First-principles data

orthorhombic MnSeO4 (manganese selenate) [Cmcm], neutral Mn antisite on the Se site, 36-atom cell | RPBE (remark: not the ground state) | calculated largest energy gap near the Fermi level 0.313 eV | calculated energy separation between the highest filled and lowest empty states 0.000 eV
cubic HfSiO4 (hafnium silicate) [F-43m], neutral Si antisite on the Hf site, 24-atom cell | HSE06@PBE | calculated largest energy gap near the Fermi level 6.141 eV | calculated energy separation between the highest filled and lowest empty states 6.141 eV [measured: undoped HfSiO4 (amorphous): band gap 6.0 eV]